Crystal  Symmetry  Functional  Result
tetragonal silver tetrachlorogallate  I-4  r²SCAN  ΔHf -1.11 eV per atom
tetragonal intermetallic CaAu2GaAl  I-4m2  r²SCAN  ΔHf -0.63 eV per atom
monoclinic Hf3TiN4Br4  Pm  r2SCAN+D3(BJ)  average volume per atom 17.8 A^3/atom
tetragonal intermetallic LaAuGa6  P4/mmm  GGA-PBEsol  ΔHf -0.46 eV per atom